1. Mg5CdS6 [C2/m]: Boltzmann transport at a constant relaxation time (r²SCAN's bands fitted to HSE06's, with spin-orbit coupling) conductivity mass with 10²¹ holes per cm³ at 600 K 1.12 mₑ, Seebeck coefficient with 10²¹ holes per cm³ at 600 K from the bands alone 143.7 μV/K, ratio of the best axis's peak power factor with electrons at 600 K to the worst axis's at that doping 1.2, ratio of the best axis's peak power factor with holes at 600 K to the worst axis's at that doping 1.3, complexity factor with 10²¹ electrons per cm³ at 600 K 1.9, complexity factor with 10²¹ holes per cm³ at 600 K 4.1
2. Cs<sub>2</sub>Ti<sub>4</sub>O<sub>9</sub> [No. 12]: Boltzmann transport at a constant relaxation time (r²SCAN's bands fitted to HSE06's, with spin-orbit coupling) conductivity mass with 10²¹ holes per cm³ at 600 K 15.03 mₑ, Seebeck coefficient with 10²¹ holes per cm³ at 600 K from the bands alone 169 μV/K, ratio of the best axis's peak power factor with electrons at 600 K to the worst axis's at that doping 396.9, ratio of the best axis's peak power factor with holes at 600 K to the worst axis's at that doping 22.6, complexity factor with 10²¹ electrons per cm³ at 600 K 0.1, complexity factor with 10²¹ holes per cm³ at 600 K 0.1